First-principles data

When SrS3 [Pc] is calculated with HSE06 with spin-orbit coupling where it matters, averaged at 300 K, over all directions, the ⟨m_h*⟩ (HSE06) is 1.00 m_e.
When La₃AlO₆ [Cmc2₁, no. 36] (partner: Ag(001), face: (1 1 0)) is calculated with r²SCAN+rVV10, the r2SCAN+rVV10 work of adhesion W_ad with Ag(001) is 0.75 J m⁻², the r2SCAN+rVV10 wetting ratio with Ag(001) is 0.29 and the Ag(001) interface energy σ_int from r2SCAN+rVV10 is 1.59 J m⁻².
When PbBi2Nb2O9 [I4/mmm] is calculated with r²SCAN, the minimum matching area on GaN(0001) within 2% lattice mismatch is 70 Å² and the misfit strain for the best simple lattice match to GaN(0001) is 22.3 %.
When C15 MgCu₂(100) deposited on orthorhombic VB(010) is calculated with r²SCAN+rVV10, the work of separation W_sep is 4.09 J m⁻², the minimum atom–atom distance between film and substrate is 2.13 Å and the contact potential difference is 0.368 eV.
When rock-salt LiH(100) deposited on monoclinic Bi₂In₄S₉(101), fit 2 is calculated with r²SCAN+rVV10, the work of separation W_sep is 0.241 J m⁻², the minimum atom–atom distance between film and substrate is 2.58 Å and the interface dipole (ID) is -0.282 eV.
When SiN₂ [Pa3̄, no. 205] is calculated with evGW0 from r²SCAN, the smallest direct gap from eigenvalue self-consistent GW0 is 8.07 eV.
When the monoclinic Cu₂SnS₃(010)/rock-salt LiI(110) heterojunction is calculated with r²SCAN+rVV10 with HSE06 band edges, the hole barrier from Cu₂SnS₃ into LiI is 0.657 eV and the electron barrier from LiI into Cu₂SnS₃ is -3.70 eV.
When tetragonal CuAlS₂(103) deposited on cubic CaO(100) is calculated with r²SCAN+rVV10, the work of separation W_sep is 0.598 J m⁻², the minimum atom–atom distance between film and substrate is 1.74 Å and the interface dipole (ID) is 1.89 eV.
When monolayer InSe on RhTe2 is calculated with r²SCAN+rVV10, the unrelaxed work of adhesion is 0.304 J m⁻², the interlayer distance is 3.25 Å, the WF of the contact is 5.16 eV and the vacuum-level shift ΔE_vac upon sheet adsorption is -0.244 eV.
We ran r²SCAN+rVV10 on bcc K(110) deposited on monoclinic Bi₂Se₃O₁₀(111̄), fit 2 (remark: this method failed a lab check: work of separation) and found that its work of separation W_sep is 1.85 J m⁻².
When Pnnm RuSb2(010) on C2/c BiVO4(11-1) is calculated with r²SCAN+rVV10, the work of separation W_sep is 0.341 J m⁻², the minimum atom–atom distance between film and substrate is 2.10 Å and the interface dipole (ID) is 0.461 eV.
We ran r²SCAN+rVV10 on the 2D heterostructure CdCl₂/MoTe₂ and found that its areal binding energy is 12.0 meV/Å², its interlayer distance is 3.64 Å and its interfacial dipole shift is -0.0501 eV.
We ran r²SCAN+rVV10 on a film of Fe(110) on N-terminated TaN(0001) (tungsten carbide structure) and found that its work of separation W_sep is 4.89 J m⁻², its work of adhesion W_ad (at most 2γ_metal) is 4.89 J m⁻², its contact angle is 43.8 degrees and its interfacial distance is 1.53 Å.
When hexagonal La(0001) deposited on hexagonal CuScO₂(101̄0) is calculated with r²SCAN+rVV10, the minimum atom–atom distance between film and substrate is 2.33 Å and the interface dipole (ID) is -0.0440 eV.
When WS2 on GaSe is calculated with r²SCAN+rVV10 with HSE06 band edges (remark: this method failed a lab check: barrier for holes), the hole barrier from GaSe into WS₂ is -0.504 eV.
When cubic VN(100) deposited on rhombohedral CuInO₂(112̄0) is calculated with r²SCAN+rVV10 (remark: this method failed a lab check: work of separation), the work of separation W_sep is 1.21 J m⁻².